DFT results

Within the study of a defect in DD-RSH-CAM (with r2SCAN's lattice and size correction), a H_i center in AlSbO4 in I4_1md is found to have an E_f(H_i⁺) at the VBM (DD-RSH-CAM, relative to H2 gas) of -3.03 eV.

A H_i center in Na2HgGeO4 in Pmn2_1 was studied in the study of a defect in DD-RSH-CAM (with r2SCAN's lattice and size correction), where its E_f(H_i⁺) at the VBM (DD-RSH-CAM, relative to H2 gas) equals -3.44 eV.

Within the study of a defect in DD-RSH-CAM (with r2SCAN's lattice and size correction), a H_i center in Li3Cd2SbO6 in C2/m is found to have an E_f(H_i⁺) at the VBM (DD-RSH-CAM, relative to H2 gas) of -2.87 eV.

Within the study of a defect in DD-RSH-CAM (with r2SCAN's lattice and size correction), a H_i center in tetragonal In2S3 is found to have an E_f(H_i⁺) at the VBM (DD-RSH-CAM, relative to H2 gas) of -0.98 eV.